Computed values

Compound; System; Functional; Remark; Nuclear quadrupole coupling constant C_Q of ⁶⁷Zn [MHz]
InGaZnO4 (amorphous, quench rate = 270 K/ps); Zn atom (bonded to 4 O at 1.92 to 2.02 Å), sample 8, generated by quenching, no defect introduced; HSE06 on r2SCAN geometries; "such values missed their lab check; a learned potential made the glass"; 17.3